When tetragonal Mn4Co5Ga (space group P4/mmm) (elements: Co and Mn) is calculated with r²SCAN, the formation energy E_f of the most favorable Co–Mn swap defect is -0.54 eV.